First-principles data

## layered hexagonal (held flat) AlN with Li on 4.17% of the cation sites and Si on 8.33% of the cation sites, stress-free, one quasi-random Al42Si4Li2N48 cell
HSE06 on r2SCAN+rVV10 geometries results
remark: this method missed its lab check
calculated Eg (counting any defect levels): 4.53 eV

## silicon (100) surface (2×1) whose dimers each carry one hydrogen atom and one OH group, with all the groups on the same side of the row, C atom (in C4H12NSi; bonded to 2 H, N and C; one of 2 alike) of the adsorbed product of the step O-H* + SiH2(NEt2)2 → O-SiH2(NEt2)* + HNEt2, coverage 0.85 per nm²
PBEsol ΔSCF on r2SCAN+rVV10 geometries results
remark: its lab check passed, but had no case like this; the surface is metastable, as it has a lower form; the product may have lower forms
C 1s core ionization energy (relative to the vacuum level of the surface with no adsorbate, calibrated using one experimental peak): 290.57 eV

## monoclinic ZrO2 (P21/c), interstitial vanadium (V, which isn't a vacancy), in the lowest form on its migration path
HSE results
remark: a rival form or path lies close; not checked against measurements
relaxation volume for q = +2, EF at the VBM: 7.2 Å^3
relaxation volume in charge state +2 with the Fermi level at the conduction band minimum: 6.0 Å^3

## amorphous W4N with one W atom replaced by Li, mean over sites
r²SCAN results
remark: a learned potential made the glass
Bader charge of Li: 0.83 e
atomic volume of Li from Bader analysis: 2.8 Å^3
magnetic moment of Li: 0 μ_B
nearest-neighbour distance from Li: 2.26 Å

## Ru2Si (Pnma, orthorhombic), self-supporting film (orientation (010), thickness 0.8 nm), 4 atomic layers, 300 K, current along [001]
r²SCAN results
remark: not checked against measurements
width-normalised ballistic conductance for a chemical potential shift of -0.2 eV: 3.41 G₀/nm
width-normalised ballistic conductance for a chemical potential shift of -0.1 eV: 3.09 G₀/nm
width-normalised ballistic conductance for a chemical potential shift of +0.1 eV: 3.84 G₀/nm
width-normalised ballistic conductance for a chemical potential shift of +0.2 eV: 4.22 G₀/nm

## a-In–Ga–Zn–O with cation ratio In:Ga:Zn = 4:1:1, defect-free, quenched sample 7
LAK ΔSCF on r2SCAN geometries results
remark: such values missed their lab check; a learned potential made the glass
avg. O 1s − In 3d BE separation shift (sample minus In2O3 crystal): -0.02 eV
average O 1s − Ga 2p core-level binding energy difference minus that of crystalline β-Ga2O3: -0.53 eV
avg. O 1s − Zn 2p BE separation shift (sample minus ZnO crystal): -0.44 eV

## SiO2 on the polar faces of Al0.25Ga0.75N, N atom (bonded to 1 Al at 1.81 Å and 3 Ga at 1.92 to 2.02 Å; 2.0 Å from the defect's centre; 1.5 Å into the Al0.25Ga0.75N from the interface at the metal face (0001) of Al0.25Ga0.75N) at a Ga dangling bond (backed by three N) (charge 0; spin moment 1 μB; 0.5 Å into the Al0.25Ga0.75N from the interface at the metal face (0001) of Al0.25Ga0.75N) in a stack
HSE06 ΔSCF results
remark: atoms' shifts narrowly missed their lab check; one small model of the interface; the mean of any spin-split line
N 1s core-level shift relative to the mean binding energy inside defect-free Al0.25Ga0.75N: -0.34 eV

## interstitial hydrogen near the SiO2/Si(001) heterointerface, 0.5 Å into the Si from interface 1, bonded to 1 O at charge +1, bonded to 1 Si at charge -1
r²SCAN results
remark: one site in one model; its depth differs with its charge; the same calculation in HSE06 missed its lab check
effective correlation energy U_eff at charge state 0: 0.31 eV

## a-Ga2O3, Ga atom (bonded to 4 O and 1 H; to 5 O without the defect; 1.92 Å from the defect) at an O vacancy holding two H (charge +2; as one H on metal and a hydroxyl; the missing O was bonded to 3 Ga; nearest metals Ga at 1.7 Å, Ga at 2.1 Å, Ga at 2.9 Å, Ga at 3.3 Å and Ga at 3.4 Å)
LAK on r2SCAN geometries results
remark: such values missed their lab check; a learned potential made the glass
⁷¹Ga QCC (C_Q): 28.5 MHz

## CH2CHCHCH on Ir(100)
rev-vdW-DF2 results
remark: this method missed its lab check
formation energy relative to CH4(g) and H2(g): 2.07 eV

## a-In–Ga–Zn–O with cation ratio In:Ga:Zn = 4:2:3, Zn atom (bonded to 4 O; 3.45 Å from the defect) at an O vacancy (charge 0; the missing O was bonded to 1 In, 1 Ga and 2 Zn; nearest metals Ga at 1.5 Å, Zn at 1.7 Å, Zn at 2.1 Å, In at 2.4 Å and Zn at 3.4 Å)
LAK on r2SCAN geometries results
remark: such values missed their lab check; a learned potential made the glass
C_Q(⁶⁷Zn): 7.0 MHz

## isolated Au adatom on Ag(110)
transition-state theory on r2SCAN+rVV10 results
remark: this method missed its lab check on barriers; the prefactor is assumed, and may be tenfold off
kex per path, adatom ↔ surface atom (T = 25 °C): 3.1e+07 s⁻¹
kex per path, adatom ↔ surface atom (T = 100 °C): 2.7e+08 s⁻¹
kex per path, adatom ↔ surface atom (T = 250 °C): 3.2e+09 s⁻¹
kex per path, adatom ↔ surface atom (T = 400 °C): 1.2e+10 s⁻¹

## amorphous In-Ga mixed oxide with a molar In-to-Ga ratio of 2:1, In atom (bonded to 6 O; to 5 O without the defect; 2.76 Å from the defect) at interstitial H (charge +1; as a hydroxyl; nearest metals In at 2.3 Å, In at 2.5 Å, In at 2.8 Å, In at 2.8 Å and In at 2.8 Å)
r²SCAN results
remark: such values missed their lab check, which had only other elements; a learned potential made the glass
¹¹⁵In nuclear quadrupole coupling constant (C_Q): 270 MHz
asymmetry ηQ of the quadrupole coupling tensor: 0.29

## initially bare bixbyite Y2O3(111), after replacing 6.2 O per nm² by 2 Br each, reaction O(surface) + Br2(g) → 2 Br(surface) + 1/2 O2(g), 1.94 nm² cell
RPBE//r2SCAN+rVV10 results
remark: not checked against measurements; a rebuilt layer, which a real surface needn't reach
ΔEr averaged over coverage from 0 to this value: 0.26 eV

## otherwise clean Si(001)-2×1, with one C atom in the nearest like top site that isn't bonded to the site, reaction PH2* → PH* + H* (decomposition of an adsorbed fragment; the group's H moves to a surface Si atom that is two bonds from its site) at the two atoms of one dimer (Si-PH2 and Si-H), 2.36 nm² cell
transition-state theory on HSE06-D3(BJ)//r2SCAN+rVV10 results
remark: r2SCAN+rVV10 missed its lab check on barriers; a bare dimer is flat rather than buckled in some state
lg(k/s⁻¹) at 400 °C: 5.1
lg(k/s⁻¹) at 600 °C: 6.8
lg(k/s⁻¹) at 800 °C: 7.9
lg(k/s⁻¹) at 1000 °C: 8.6

## Br + Al(C2H5)3 → HBr + Al(C2H4)(C2H5)2 (abstraction, gas phase)
ωB97M-V//ωB97X-D3(BJ) results
Eckart tunneling correction factor for the highest transition state at 100 °C: 1
Eckart tunneling correction factor for the highest transition state at 200 °C: 1
Eckart tunneling correction factor for the highest transition state at 300 °C: 1
Eckart tunneling correction factor for the highest transition state at 400 °C: 1

## amorphous In-Zn mixed oxide with a molar In-to-Zn ratio of 1:2, O atom (neighbours Zn at 1.93 Å (which has 3 O), Zn at 2.01 Å (4 O), In at 2.18 Å (6 O), In at 2.20 Å (5 O); 2.59 Å from the defect) at an O vacancy (charge +2; the missing O was bonded to 3 In and 1 Zn; nearest metals In at 2.2 Å, Zn at 2.2 Å, In at 2.5 Å, In at 2.5 Å and Zn at 3.2 Å)
r2SCAN ΔSCF results
remark: not checked against measurements; a learned potential made the glass; includes a lasting rearrangement of the glass; without the cell's charged background, about 0.2 eV higher per unit of positive charge
O 1s binding energy relative to the average for oxygen in the defect-free film: 0.31 eV

## O vacancy near the interface of SiO2 on Si3N4 (model 2), 3.2 Å into the amorphous SiO2 from interface 1, at a site bonded to 2 Si
r²SCAN results
remark: one site in one model; the same calculation in HSE06 missed its lab check
effective correlation energy U_eff at charge state +1: -1.28 eV
effective correlation energy U_eff at charge state 0: 4.51 eV
effective correlation energy U_eff at charge state -1: 1.00 eV

## (0001) face of bare ruthenium, ordered monolayer of the thiol C18H38S (R-SH → RS* + ½ H2, R = octadecyl), 3.97 molecules per nm², 1 per cell
r2SCAN+rVV10 on rev-vdW-DF2 geometries results
remark: this kind of calculation missed its lab check; such changes were mostly too negative
work function difference (coated minus uncoated): -1.53 eV

## interstitial B at the coincidence interface of Si-terminated CoSi2(111) with two sheets of graphene, one solute atom per 1.10 nm², matched at 3:7 surface cells, rotated by 10.9°, graphene strained by 0.1% and 0.1%
r2SCAN+rVV10 results
remark: not checked against measurements; an idealized interface, with no sites tried inside the graphene; it's nearly two separate defects in one place
segregation energy from its most stable form, which pushes one Co off its site into an interstice, in bulk CoSi2 (negative if bound) (most stable site): -0.67 eV

## gas-phase ligand exchange Co(tmeda)Cl2 + SiH2I2 → Co(tmeda)ClI + SiH2ClI, tmeda: tetramethylethylenediamine
PW6B95-D3(BJ)//ωB97X-D3(BJ) results
remark: not checked against measurements
ΔH_rxn at 298 K: -27.8 kJ mol⁻¹

## N3≡Ga• dangling bond near the Al2O3/Al0.25Ga0.75N(0001) interface, 0.9 Å into the Al0.25Ga0.75N from interface 1, the Ga face, (0001), of Al0.25Ga0.75N against Al2O3, total charge 0, reaction: among the atoms of Ga-F + H2O, a step that breaks Ga-F, O-Al, Al-F and O-H and forms O-H, Al-O and Al-F
HISS results
remark: one path at one site in one model; a more direct path may be much lower; not checked against measurements
reverse barrier: 1.11 eV

## a-In–Ga–Zn–O with cation ratio In:Ga:Zn = 5:1:3, O atom (bonded to 1 Ga and 3 Zn; 2.02 Å from the defect) at an O vacancy (charge +2; the missing O was bonded to 2 In and 2 Zn; nearest metals Zn at 1.8 Å, Zn at 2.0 Å, In at 2.4 Å, In at 2.4 Å and Ga at 3.1 Å)
r²SCAN results
remark: such values missed their lab check; a learned potential made the glass; includes a lasting rearrangement of the glass
C_Q(¹⁷O): -2.70 MHz
asymmetry ηQ of the quadrupole coupling tensor: 0.59

## an O vacancy with 2 N in place of 2 O beside it near the interface of amorphous SiO2 on amorphous InGaZnO4, 1.6 Å into the amorphous SiO2 from interface 1
TASK results
remark: one site in one model; shallow levels aren't counted; includes a wider rearrangement of the stack
energetically favored charge state with the Fermi level at the top of the valence band of amorphous InGaZnO4: 4 e
stable charge state with the Fermi level at the conduction band minimum of a-InGaZnO4: 0.00 e

## Si(CH3)(OH)2–OSiH3 + F⁻(aq) (Si–O cleavage, low-k OSG cluster model), no further explicit waters, etchant at 1 mol/L, associative path
LC-ωPBE-D3(BJ)/SMD//B3LYP-D4 results
remark: this method missed its lab check; with so few waters the barrier may be far off
Δ‡G at 25 °C (greatest increase from the reactants or any preceding local minimum): 42.5 kJ mol⁻¹
log10 k (Eyring, per bond, k in s⁻¹, 25 °C, 1 M etchant): 5.4

## aqueous cleavage of the Ti-N bond of Ti(NH2)3-NHTi(NH2)3 (a cluster model of a nitrogen-rich nitride of Ti) by HO2⁻ (keeping its O-O bond), 3 further explicit waters, etchant at 1 mol/L, a path on which the metal first binds the new group
ωB97M-V/C-PCM//B3LYP-D4 results
remark: this method missed its lab check; the change with temperature is unreliable; the metal has fewer neighbors than in many solids, so may react far more easily than its film; the metal may hold too few waters; ωB97M-V's barriers on metals are below measured ones; forms with a further bridge, which can be much lower, were left out
log10 k (Eyring, per bond, k in s⁻¹, 80 °C, 1 M etchant): 7.7

## amorphous SiO2 of ordinary density, built by bond switching, one Cl2 molecule, at one cell's bottleneck, in a ring of 8 Si and 8 O atoms, centred 2.34 Å from the nearest atom of the undisturbed glass, closest contact Cl to O 2.75 Å
r2SCAN+rVV10 results
remark: the glass is a bond-switching model
hopping distance for the barrier crossing: 2.1 Å
Δr_max of the glass atoms (initial to final state of the jump): 0.2 Å
diffusion barrier of that individual hop from its less stable site, with coarser settings: 0.31 eV
single-hop migration barrier from the deeper site (coarser settings): 0.79 eV

## rock salt MgO, cadmium on the magnesium site, net spin 1 μB at charge +1 and 0 μB at charge 0
HISS results
remark: such values missed their lab check
Franck–Condon energy EFC in final charge state +1, from the ground-state geometry of initial charge state 0: 0.88 eV
Huang–Rhys factor in charge state +1, starting from the geometry of charge state 0: 12
effective phonon energy at charge +1, +1/0 configuration coordinate: 62 meV
Franck–Condon energy EFC in final charge state 0, from the ground-state geometry of initial charge state +1: 1.01 eV
Huang–Rhys factor in charge state 0, starting from the geometry of charge state +1: 13
effective phonon energy at charge 0, +1/0 configuration coordinate: 69 meV

## W2C (P-31m), In migration by the vacancy mechanism, on W's site, paired with a vacancy of W, rich limits set by the pure elements or spontaneous vacancies, ignoring other compounds
PBEsol on r2SCAN geometries results
remark: the same calculation in r2SCAN missed its lab check; diffusion in real samples may be far faster
activation energy of diffusion with equilibrium vacancies, W-rich: 4.75 eV
activation energy of diffusion with equilibrium vacancies, C-rich: 4.64 eV

## O4SiZr (I4_1/amd, tetragonal), interstitial zinc atom, with the pure elements as reservoirs
r2SCAN with HSE06 band edges results
remark: a lower state may be missing; not checked against measurements
defect formation energy E^f for a mid-gap Fermi level: 2.26 eV
thermodynamically stable charge state at EF = E_VBM + Eg/2: 2 e

## Sr-substituted Pbca Hf0.5Zr0.5O2 (antipolar orthorhombic), Sr/(all cations) = 3.12%, compensating O vacancy site fraction = 1.56%, clamped to the polar phase's (001) plane at +2% biaxial strain, in its own lowest orientation, one quasi-random Zr16Hf15SrO63 cell
r2SCAN+rVV10 results
CN_eff(Sr): 6.3
average first-shell bond length of Sr: 2.483 Å
CN_eff(Hf): 6.7
average first-shell bond length of Hf: 2.138 Å
CN_eff(Zr): 6.7
average first-shell bond length of Zr: 2.157 Å

## single Cl atom inserted into amorphous TiSi, mean over cells, most stable site half filled in equilibrium with ideal Cl2 gas
RPBE on rescaled r2SCAN geometries results
remark: not checked against measurements; a site's energy may be too low, if the glass itself settled; a most stable site has a host atom moved to another place, and a lower one may have been missed; a learned potential made the glass
log10 gas pressure (bar, 25 °C): 11.4
log10 gas pressure (bar, 100 °C): 11.0
log10 gas pressure (bar, 400 °C): 10.1